compound; symmetry; functional; result
BaSr11Al4O16F4; P422; r²SCAN; "mean Bader charge (Ba) 1.57 e; mean Bader charge (Sr) 1.60 e; mean Bader charge (Al) 2.53 e; mean Bader charge (O) -1.62 e; mean Bader charge (F) -0.87 e"
C10H16CdN2O4S4; P-1; r²SCAN+rVV10; "mean Bader charge (N) -1.42 e; mean Bader charge (H) 0.07 e; mean Bader charge (Cd) 1.32 e; mean Bader charge (C) 0.05 e; mean Bader charge (O) -1.38 e; mean Bader charge (S) 1.35 e"
BaTi2(P2O7)2; C2/c; r²SCAN+U; "mean Bader charge (Ba) 1.71 e; mean Bader charge (Ti) 2.18 e; mean Bader charge (P) 3.89 e; mean Bader charge (O) -1.54 e"
Zr4FeAl intermetallic; P4/mcc; r²SCAN; "mean Bader charge (Zr) 0.73 e; mean Bader charge (Fe) -1.61 e; mean Bader charge (Al) -1.29 e"
Ba28In11; Imm2; r²SCAN; "mean Bader charge (Ba) 0.91 e; mean Bader charge (In) -2.33 e"
Tl4PaNp3O12; R-3; r²SCAN+U; "mean Bader charge (Tl) 0.75 e; mean Bader charge (Pa) 2.97 e; mean Bader charge (Np) 2.71 e; mean Bader charge (O) -1.18 e"
Am6HfO12; R-3; r²SCAN; "mean Bader charge (Am) 2.17 e; mean Bader charge (Hf) 2.70 e; mean Bader charge (O) -1.31 e"
Hf6TaSn; Pm-3; r²SCAN; "mean Bader charge (Hf) 0.51 e; mean Bader charge (Ta) -1.38 e; mean Bader charge (Sn) -1.67 e"
copper(II) hexafluorotitanate; P-1; r²SCAN+U; "mean Bader charge (Cu) 1.53 e; mean Bader charge (Ti) 2.60 e; mean Bader charge (F) -0.69 e"
Cs3K2YF9; P-3m1; r²SCAN; "mean Bader charge (Cs) 0.93 e; mean Bader charge (K) 0.88 e; mean Bader charge (Y) 2.36 e; mean Bader charge (F) -0.77 e"
Ca2NI; P6_3/mmc; r²SCAN; "mean Bader charge (Ca) 1.44 e; mean Bader charge (N) -2.05 e; mean Bader charge (I) -0.83 e"
RuIrZnGa intermetallic; F-43m; r²SCAN; "mean Bader charge (Ru) -0.30 e; mean Bader charge (Ir) -0.94 e; mean Bader charge (Zn) 0.53 e; mean Bader charge (Ga) 0.70 e"